At the DFT (r2SCAN) level, Li2MnBr2Cl2 in Pmm2 shows an incompressibility of 24 GPa.
According to rVV10, chromium selenide bromide in Pmmn has an incompressibility of 32 GPa.